ωB97X-D3(BJ) predicts that gaseous Co(OAc)⁺ (quartet, cation of: (acetato)cobalt) has a Hirshfeld charge on the Co atom of 0.96 e, a Hirshfeld charge on the acetato ligand of 0.04 e, a Hirshfeld spin population on the Co atom of 2.69 and a Hirshfeld spin population on the acetato ligand of 0.31.
ωB97X-D3(BJ) gives gaseous CoHCl2⁺ (quartet, rearranged, cation of: dichlorohydridocobalt) a Hirshfeld charge on the Co atom of 0.68 e, a Hirshfeld charge on the H atom of 0.21 e, a least positive Hirshfeld charge on one Cl atom of -0.07 e, a most positive Hirshfeld charge on one Cl atom of 0.19 e, a Hirshfeld spin population on the Co atom of 2.74 and a Hirshfeld spin population on the H atom of 0.00.
ωB97X-D3(BJ) predicts that gaseous CoFCl⁻ (triplet, anion of: chlorofluorocobalt) has a Hirshfeld charge on the Co atom of -0.10 e, a Hirshfeld charge on the F atom of -0.44 e, a Hirshfeld charge on the Cl atom of -0.46 e, a Hirshfeld spin population on the Co atom of 1.92, a Hirshfeld spin population on the F atom of 0.04 and a Hirshfeld spin population on the Cl atom of 0.04.
ωB97X-D3(BJ) gives gaseous Co(EtCp)2⁺ (singlet, cation of: bis(ethylcyclopentadienyl)cobalt) a Hirshfeld charge on the Co atom of 0.17 e and a Hirshfeld charge on each ethylcyclopentadienyl ligand of 0.41 e.
ωB97X-D3(BJ) predicts that gaseous Co(CO)3(NO) (name: tricarbonyl(nitrosyl)cobalt) has a Hirshfeld charge on the Co atom of 0.01 e, a Hirshfeld charge on each carbonyl ligand of 0.03 e and a Hirshfeld charge on the nitrosyl ligand of -0.09 e.
ωB97X-D3(BJ) gives gaseous CoF3⁻ (quartet, anion of: cobalt trifluoride) a Hirshfeld charge on the Co atom of 0.31 e, a Hirshfeld charge on each F atom of -0.44 e, a Hirshfeld spin population on the Co atom of 2.71 and a Hirshfeld spin population on each F atom of 0.09.
ωB97X-D3(BJ) predicts that gaseous Co(tmeda)⁺ (triplet, cation of: (tetramethylethylenediamine)cobalt) has a Hirshfeld charge on the Co atom of 0.33 e, a Hirshfeld charge on the tetramethylethylenediamine ligand of 0.67 e, a Hirshfeld spin population on the Co atom of 1.93 and a Hirshfeld spin population on the tetramethylethylenediamine ligand of 0.07.
ωB97X-D3(BJ) gives gaseous CoH(CO) (name: carbonylhydridocobalt) a Hirshfeld charge on the Co atom of 0.19 e, a Hirshfeld charge on the H atom of -0.20 e, a Hirshfeld charge on the carbonyl ligand of 0.01 e, a Hirshfeld spin population on the Co atom of 2.10, a Hirshfeld spin population on the H atom of -0.01 and a Hirshfeld spin population on the carbonyl ligand of -0.08.
ωB97X-D3(BJ) predicts that gaseous CoCp(CO)(PH3)⁺ (doublet, cation of: carbonyl(cyclopentadienyl)(phosphine)cobalt) has a Hirshfeld charge on the Co atom of 0.12 e, a Hirshfeld charge on the cyclopentadienyl ligand of 0.33 e, a Hirshfeld charge on the carbonyl ligand of 0.15 e, a Hirshfeld charge on the phosphine ligand of 0.39 e, a Hirshfeld spin population on the Co atom of 0.97 and a Hirshfeld spin population on the cyclopentadienyl ligand of 0.01.
ωB97X-D3(BJ) gives gaseous CoCp(CO)2⁺ (doublet, cation of: dicarbonyl(cyclopentadienyl)cobalt) a Hirshfeld charge on the Co atom of 0.20 e, a Hirshfeld charge on the cyclopentadienyl ligand of 0.41 e, a Hirshfeld charge on each carbonyl ligand of 0.20 e, a Hirshfeld spin population on the Co atom of 0.98, a Hirshfeld spin population on the cyclopentadienyl ligand of 0.00 and a Hirshfeld spin population on each carbonyl ligand of 0.01.
ωB97X-D3(BJ) gives gaseous Co(CO)2(NO)(N2)⁻ (doublet, in loosely held pieces, anion of: dicarbonyl(dinitrogen)(nitrosyl)cobalt) a Hirshfeld charge on the Co atom of -0.13 e and a Hirshfeld spin population on the Co atom of -0.75.
ωB97X-D3(BJ) predicts that gaseous CoClBr2⁺ (quartet, rearranged, cation of: dibromochlorocobalt) has a Hirshfeld charge on the Co atom of 0.52 e, a Hirshfeld charge on the Cl atom of -0.11 e, a Hirshfeld charge on each Br atom of 0.30 e, a Hirshfeld spin population on the Co atom of 2.70, a Hirshfeld spin population on the Cl atom of 0.21 and a Hirshfeld spin population on each Br atom of 0.05.